Calculated properties

crystal & system & theory & remark & result \\
\hline
BH$_{3}$* on Rh(111) & - & rev-vdW-DF2 & - & zero-point energy change on adsorption (ΔZPE) 0.01 eV; sum of net atomic Bader charges over the adsorbate -0.06 e; adsorbate-induced work function change, one adsorbate per 1.01 nm² -0.18 eV; ω$_{max}$ of the adsorbate (harmonic) 1828 1/cm \\
reaction [SnCl$_{3}$(OH)(H$_{2}$O)$_{2}$] + Cl⁻ + H⁺ ⇌ [SnCl$_{4}$(H$_{2}$O)$_{2}$] + H$_{2}$O in aqueous solution & - & ωB97M-V/C-PCM//B3LYP-D4 with no outer waters and a literature proton hydration energy & not checked against measurements, and ωB97M-V/SMD's mean absolute error on binding constants is 8.1 log units & decimal logarithm of the equilibrium constant K at 25 °C 0.9 \\
gaseous MoCl3(OiPr)⁺ & doublet, cation of: trichloro(isopropoxo)molybdenum & ωB97X-D3(BJ) & - & Hirshfeld charge on Mo 0.83 e; lowest net atomic charge on Cl from Hirshfeld population analysis -0.03 e; most positive Cl net atomic charge by Hirshfeld partitioning 0.01 e; Hirshfeld charge q(OiPr) 0.21 e; Hirshfeld ρ$_{s}$(Mo) 0.73; minimum Hirshfeld spin population on any Cl atom 0.03 \\
amorphous SiO$_{2}$ terminated by -OSi(CH₃)₃ at 2.1 nm⁻² and -OH at 2.1 nm⁻² & etch step (*O)3Si(OH) + H2O(g) → (*O)2Si(OH)2 + *OH (H2O breaking the Si-O back bond), at the silicon atom originally bound to oxygen at 1.60, 1.61, 1.62 and 1.65 Å, with the 1.65 Å bond being cleaved, 1.45 nm² slab model & RPBE//r²SCAN+rVV10 & not checked against measurements; one patch of a glass that a learned potential made; one site of one small amorphous model & E$_{ads}$ = E(surface + reactant) − E(surface) − E(reactant) 0.01 eV; energy of the product state with respect to the non-interacting reactants 0.16 eV; ΔE$_{r}$ for the best of the sites examined (separated reactants to product) 0.12 eV \\